* Ru7Ni3 [Amm2], +1.6% biaxial strain in the (100) plane, other dimensions held: PET-OMat-S (machine-learned potential) energy relative to the unstrained structure 12.11 meV/atom, average in-plane stress (tensile positive) 8.957 GPa
* TaNbO₅ [Pmn2₁, no. 31], under uniaxial strain of +3% in the [001] direction: PET-MAD-S 1.6 (machine-learned potential) energy relative to the unstrained structure 7.943 meV/atom, σ_uniaxial (tensile > 0) 6.011 GPa
* Ti₃Nb₂Al₃ [P6₃/mcm, no. 193], biaxially strained by +0.75% in the (101̄0) plane: PET-MAD-S 1.6 (machine-learned potential) energy relative to the unstrained structure 1.147 meV/atom, average in-plane stress (tensile positive) 1.470 GPa
* hexagonal K3Bi [P63/mmc]: revPBE lowest q = 0 optical phonon frequency ν_opt (minus sign if imaginary) 27.64 cm-1
* HfSi₂O₆ [C222, no. 21], biaxially strained by -0.8% in the (100) plane: PBEsol energy relative to the unstrained structure 1.216 meV/atom, average in-plane stress (tensile positive) -1.184 GPa
* TiSnZrSe₆ [Cm, no. 8], in the TiSnPtSe₆ lattice: LDA N(E) within ~0.2 eV of EF 0.256 states/eV per atom
* ZrTiN₂ [P6̄m2, no. 187], initial space group P6̄m2: r2SCAN formation enthalpy -1.84 eV atom⁻¹
* MgCdZn₂S₄ [P3m1, no. 156], under uniaxial strain of +0.75% in the [112̄0] direction: PBE directionally averaged hole effective mass (harmonic mean) 0.529 mₑ, energy relative to the unstrained structure 0.206 meV/atom, σ_uniaxial (tensile > 0) 0.512 GPa